Calculated properties

* gaseous Mo(iPrCp)H, name: hydrido(isopropylcyclopentadienyl)molybdenum: binary-encounter-Bethe (BEB) theory on G0W0 levels//ωB97X-D3(BJ) (remark: not checked against measurements; a ground state's spin is unsure) maximum total electron-impact ionization cross section 28.3 Å², energy of the electron-impact ionisation cross-section maximum 68 eV
* the reaction CH2C(CH2)NH* → CH2C(CH2)N* + H* on Al/Cu-terminated η2-CuAl(001) (axes b < c < a): rev-vdW-DF2 (remark: not checked against measurements) ΔE_rxn (species adsorbed separately) 0.37 eV
* aqueous protolytic equilibrium [Hf(C3H2O4)(H2O)6]²⁺ ⇄ [Hf(C3H2O4)(OH)(H2O)5]⁺ + H⁺, ligand, in any protonation state: malonate: ωB97M-V/SMD//B3LYP-D4 with no outer waters and a literature proton hydration energy (remark: this method missed its lab check; the method's mean absolute error on like measurements is 4.1 log units) acid dissociation exponent at 25 °C -1.7, standard Gibbs free energy of reaction at 25 °C -9.8 kJ mol⁻¹
* amorphous multicomponent oxide with In, Ga and Zn cations in a mole ratio of 2:3:1, In atom (bonded to 5 O; 2.40 Å from the defect) at an O vacancy (charge +2; the missing O was bonded to 2 In, 1 Ga and 1 Zn; nearest metals In at 2.0 Å, Zn at 2.0 Å, In at 2.4 Å, Ga at 2.6 Å and Ga at 3.6 Å): HSE06 on r2SCAN geometries (remark: such values missed their lab check, which had only other elements; a learned potential made the glass) ¹¹⁵In NQCC (C_Q) 359 MHz
* defect complex of C_O and H near the interface of amorphous Al2O3 on amorphous InGa3Zn2O8, 1.0 Å deep in a-InGa3Zn2O8, measured from interface 1: HISS (remark: one site in one model; a metastable level in HSE06; the glass itself may hold the carrier; the passivant doesn't stay bonded at the defect; includes a wider rearrangement of the stack; the same calculation in HSE06 missed its lab check) +1/0 trap level above the valence band edge of amorphous InGa3Zn2O8 3.45 eV
* clean GaAs(110), reaction PH3(g) → PH2* + H* (dissociative adsorption; PH2 goes to the Al atom and H to the As atom) at two bonded surface atoms (bare Al and bare As), 1.35 nm² cell: transition-state theory on HSE06-D3(BJ)//r2SCAN+rVV10 (remark: r2SCAN+rVV10 missed its lab check on barriers) log rate (base 10, s⁻¹ per free site) with the gas at 1 Torr as the initial state, at 400 °C 0.4, log rate (base 10, s⁻¹ per free site) with the gas at 1 Torr as the initial state, at 550 °C 0.8, log rate (base 10, s⁻¹ per free site) with the gas at 1 Torr as the initial state, at 700 °C 1.2, log10 k (s⁻¹) for barrier crossing from the adsorbed state, 400 °C 2.5, log10 k (s⁻¹) for barrier crossing from the adsorbed state, 550 °C 4.4, log10 k (s⁻¹) for barrier crossing from the adsorbed state, 700 °C 5.6
* monoclinic Ga2O3, complex of a substitutional N impurity at the O site and a missing Ga atom, Ga site: 4-fold O coordination, mean distance 1.84 Å, O site: 3-fold Ga coordination, mean distance 1.87 Å, net moment 1 μB (q = -1) and 0 μB (q = -2), metastable geometry for q = -2: DD-r2SCAN (remark: one charge is never the lowest (negative U); such values missed their lab check) Franck–Condon shift dFC in charge state -1, from the geometry of charge state -2 1.92 eV, Huang–Rhys factor for lattice relaxation after the charge-state change -2 → -1, evaluated in charge state -1 68, effective phonon frequency ħΩ for charge state -1 in the -1/-2 configuration coordinate diagram 25 meV, Franck–Condon shift dFC in charge state -2, from the geometry of charge state -1 1.66 eV, Huang–Rhys factor for lattice relaxation after the charge-state change -1 → -2, evaluated in charge state -2 50, effective phonon frequency ħΩ for charge state -2 in the -1/-2 configuration coordinate diagram 29 meV
* a-In-Zn-O (cation ratio In:Zn = 2:1), In atom (bonded to 6 O at 2.14 to 2.26 Å), quenched sample no. 6, free of defects: HSE06 on r2SCAN geometries (remark: such values missed their lab check, which had only other elements; a learned potential made the glass; the sign means little, as η is near 1) ¹¹⁵In NQCC (C_Q) 183 MHz
* acetylacetone (enol) adsorbed on InP(100)-(2×2), ending in P dimers with one H each, adsorbed without dissociation, 0.72/nm²: RPBE-D3//r2SCAN+rVV10 (remark: not checked against measurements) Ead (negative values indicate attraction to the surface) -0.74 eV
* cleavage of adsorbed SiHCl3 to adsorbed SiCl3 plus adsorbed H on Ru/Si-terminated CsCl-type RuSi(110) precovered to 16.5 Ru per nm², slab area 0.97 × 10⁻¹⁴ cm² per cell: harmonic transition-state theory on r2SCAN+rVV10//rev-vdW-DF2 (remark: the same calculation in rev-vdW-DF2 missed its lab check on clean surfaces' barriers; the program warned about an electronic state; an adsorbed state may be short-lived; it may split as it lands; the saddle is mainly another motion than the bond's breaking; may be too fast, as any rise to the separated fragments isn't counted) log10 of the forward rate constant in s⁻¹ at 200 °C 11.0, log10 of the forward rate constant in s⁻¹ at 300 °C 11.3, log10 of the forward rate constant in s⁻¹ at 400 °C 11.4
* non-crystalline InGaZnO4, reaction In-O + H2S → In-SH + H-O of one molecule with one In-O bond, one representative scissile bond (2.12 Å), attacked In centre bound to 5 O, leaving-group O bound to 4 In at 90°, 99° and 117° to the scissile bond: PBE0-D3(BJ) on r2SCAN+rVV10 geometries (remark: not checked against measurements; a learned potential made the glass; other bonds change too; the search is unsure in glasses with a metal) reactant complex energy with respect to the isolated molecule and the empty glass 3.19 eV
* a-In-Zn-O (cation ratio In:Zn = 5:1), O atom (bonded to 3 In and 1 Zn; 2.98 Å from the defect) at an O vacancy with one H 2.8 Å away (charge -1; as H on metal; the missing O was bonded to 2 In and 1 Zn; the metals nearest to the vacant site are In at 1.8 Å, Zn at 1.9 Å, In at 2.5 Å, Zn at 2.7 Å and In at 3.6 Å): HSE06 on r2SCAN geometries (remark: such values missed their lab check; a learned potential made the glass; it may ionize in a larger cell; metals trap two of the electrons, and in HSE06 such forms are almost never as stable as charge +1) C_Q(¹⁷O) 3.90 MHz
* amorphous multicomponent oxide with In, Ga and Zn cations in a mole ratio of 1:2:1, O atom (bonded to 2 Ga and 1 Zn; 3.42 Å from the defect) at interstitial H (charge +1; as a hydroxyl; nearest metals Ga at 2.4 Å, Zn at 2.6 Å, Ga at 2.7 Å, Ga at 3.3 Å and In at 3.4 Å): HSE06 on r2SCAN geometries (remark: such values missed their lab check; a learned potential made the glass) C_Q(¹⁷O) 5.09 MHz
* alpha-cristobalite SiO2 (101) surface carrying 4.9 × 10¹⁴ single silanols/cm², band of the Si-O stretch of O bonded to Hf and Si (mixed with the Hf-O stretch of O bonded to Hf and Si; one mode per cell) at the reacting site after the step Hf-O-H* + Hf(NMe2)4 → Hf-O-Hf(NMe2)3* + HNMe2 (earlier: HfCl4 binds at O-H and loses Cl as HCl, then H2O replaces the grafted group's Cl with OH, releasing HCl (three times)), computational cell 1.6 nm² in area: rev-vdW-DF2 (remark: the product may have lower forms) average bond length for the stretching mode 1.622 Å
* monoclinic (P21/c) HfO2 with Y on 6.25% of the cation sites and P on 6.25% of the cation sites, stress-free, one quasi-random Hf28Y2P2O64 cell: DFT (LDA) average clamped static dielectric constant 16.8, smallest principal component of the clamped static dielectric tensor 14.3, ε2^S (static, ε1^S ≤ ε2^S ≤ ε3^S, principal values) 16.6, highest principal static relative permittivity at constant strain 19.6
* 4H-SiC (P6_3mc), complex of Si on the C site and a missing C atom, minimum-energy configuration at every charge state: DD-r2SCAN (remark: not checked against measurements) P_min (q = +1, EF at VBM), lowest principal value of the elastic dipole tensor Pij (P > 0 for expansion) 8.5 eV, middle eigenvalue of the elastic dipole tensor, charge state +1, EF at the valence band maximum (positive for lattice expansion) 20.0 eV, P1 in the +1 charge state for EF = Ev (elastic dipole principal values ordered P1 ≥ P2 ≥ P3, positive for dilatation of the crystal) 30.1 eV
* Ni3Si (Pm-3m), antisite disorder, long-range order parameter 0.74, where 1 is ordered and 0 random, begun with parallel moments: LDA on PBEsol geometries g(EF), electronic density of states per atom at the Fermi level 0.64 states/(eV atom), ΔE per atom with respect to the ideal crystal 0.098 eV atom⁻¹
* clean TiC(100), ordered monolayer of the thiol C10H5F17S (R-SH → RS* + ½ H2, R = 1H,1H,2H,2H-perfluorodecyl), grafting density 2.68 molecules/nm², 1 per simulation cell: rev-vdW-DF2 (remark: not checked against measurements) energy change per molecule on reaction of the gas with the uncoated surface (negative if energy is released) -1.62 eV, reaction energy per unit area relative to the uncoated surface and gas-phase molecules (negative = favorable) -4.3 eV/nm², bare-substrate work function 4.70 eV
* interstitial H in a non-crystalline In-Sn-Zn mixed oxide (In:Sn:Zn = 4:1:1 by moles of metal): hybrid DFT (HSE06) (remark: a learned potential made the glass; not checked against measurements; in r2SCAN it would probably ionise first at some sites; a larger cell would probably lower r2SCAN's barrier at some sites) standard deviation over sites of the lowest single-hop migration barrier for H moving between metal atoms, charge state -1 0.30 eV
* heterobilayer with ZrS2 on top of polar CuInP2Se6, ZrS2(√3×√3)/polar layer(1×1), interlayer twist 30°, polar layer strained to commensurability, its Cu-free face at the interface, its dipole away from the interface: rev-vdW-DF2 (remark: not checked against measurements) theoretical E_gap 0.40 eV
* breakup of surface-bound CCHC into adsorbed CHC and a C adatom on the (111) face of rhodium already carrying 4.0 carbon atoms per square nanometer, slab area 1.01 × 10⁻¹⁴ cm² per cell: harmonic transition-state theory on rev-vdW-DF2 (remark: this method missed its lab check on clean surfaces' barriers; the layer rearranges into a higher form than its reference, and a lower one may exist) log10 of the forward rate constant in s⁻¹ at 200 °C -1.0, log10 of the forward rate constant in s⁻¹ at 300 °C 1.6, log10 of the forward rate constant in s⁻¹ at 400 °C 3.5, log10 of the backward rate constant in site⁻¹ s⁻¹ at 300 °C and unit coverages 5.4
* H2O⁺ + ZrCl4 + 2e⁻ fragmentation channel of gas-phase ZrCl4(OH2) under electron impact: CCSD(T)//ωB97X-D3(BJ) (remark: not checked against measurements) 0 K thermochemical threshold energy 13.16 eV
* one adsorbed Pt atom on an Nb(100) substrate: r2SCAN+rVV10 energy change on exchange with a surface atom 0.763 eV
* monoclinic ZrO2, complex of a substitutional Mg impurity at the Zr site and a substitutional Nb impurity at the Zr site, charge -1, atom: Mg with 7 O at 2.08 to 2.48 Å, part of the defect: HSE06 ΔSCF on r2SCAN geometries (remark: such values missed their lab check, which had only other elements; the frozen core may make Mg's shifts 10 to 20% too large) ΔEB(Mg 2p) relative to Mg_Zr (q = -2) 0.31 eV
* an extra Ta atom in hydrogenated amorphous silicon nitride (SiN:H) with 20% H, Fermi level at mid-gap: PBEsol on r2SCAN geometries (remark: not checked against measurements; the glass is a bond-switching model) q of the most stable charge state 1 e
* CHCHCCH adsorbed on the Al-terminated NiAl(100) surface: rev-vdW-DF2 net QTAIM charge on the adsorbate -3.47 e, adsorbate-induced work function change, one adsorbate per 1.0 nm² -0.10 eV, largest harmonic frequency of the adsorbed species 2950 cm^-1
* hydrogenated amorphous silicon carbide (SiC:H) with 42% H (modelled as Si40C44H60), reaction Si-H + CH3OH → Si-OCH3 + H2 of one molecule with one Si-H bond, at one 1.49 Å bond picked for a low transition state, with the attacked Si bonded to 1 H and 3 C, and the leaving H to 1 Si: rev-vdW-DF2 on r2SCAN+rVV10 geometries (remark: the same calculation in r2SCAN+rVV10 missed its lab check on reaction energies; the glass is a bond-switching model) reaction energy E_rxn (w.r.t. the isolated molecule and bare glass, by-product outgassed, negative if downhill) -0.86 eV
* perovskite BaTiO3:La,Sc (4 La_Ba + 4 Sc_Ti per 8 f.u.), unstressed Cc phase, one quasi-random configuration, a ≤ b ≤ c in the pseudocubic frame: PBEsol on r2SCAN+rVV10 geometries (remark: not checked against measurements) mean Born dynamical charge of oxygen in the a direction -2.87 e, bb component of the Born effective charge tensor averaged over O sites -2.87 e, mean Born effective charge Z*cc of O -2.94 e
* (0001)-oriented GaN with NH2 (θ = 0.75) and NH3 (θ = 0.25) preadsorbed on separate top Ga atoms, plus HCl adsorbed at an areal density of 1.0 × 10¹⁴ cm⁻², periodic surface cell, 1.05 nm² in area: RPBE//r2SCAN+rVV10 (remark: a rebuilt layer, which a real surface needn't reach; the polar slab has an unscreened field) modification-induced vacuum level shift, measured against the potential deep inside the slab 0.66 eV
* O/Ru(0001) at θ = 1/4 ML, hcp hollow sites, (2×2), band of the Ru-O stretch of O bonded to Mo and Ru (one mode per cell) at the reacting site after the step MoO2Cl2 → MoO2Cl* + Cl*, computational cell 1.0 nm² in area: DFT-PBEsol (remark: the product may have lower forms) average bond length for the stretching mode 2.097 Å
* the reactant complex of the gas-phase oxidative addition Ir(EtCp) + HBr → IrH(EtCp)Br, triplet: r2SCAN-D4//ωB97X-D3(BJ) (remark: not checked against measurements; strong spin-orbit coupling is left out) enthalpy minus the summed enthalpies of the isolated reactants, all at 298 K -99.0 kJ mol⁻¹
* LaF3(0001) slab, ligand transfer F* + SiCl3(CH3) → Cl* + SiFCl2(CH3), which hands Cl to a top La atom (originally bonded to 9 F), periodic surface cell, 1.33 nm² in area: rev-vdW-DF2//r2SCAN+rVV10 (remark: not checked against measurements; other bonds change too) ΔE_ads before reaction (negative if bound) -0.38 eV, E_rxn, isolated reactants to isolated products -0.52 eV, energy of reaction from the isolated reactants to the adsorbed products, without desorption -1.07 eV, desorption energy of the gaseous reaction product 0.55 eV